Q: What does PBEsol on HSE06 geometries give for Mn on Ga's site next to S on N's site in wurtzite GaN (space group P63mc) (charge +1, spin 2, about Cs symmetry, nucleus: Ga with 4 N at 1.94 to 1.98 Å, 3.13 Å from the atom with the most spin, mean of 2 alike) (remark: the isotropic part lacks core polarization)?
A: The A_iso(⁶⁹Ga) is 14.0 MHz and the axial hyperfine coupling constant b of ⁶⁹Ga (with A∥ = a + 2b) is 0.70 MHz.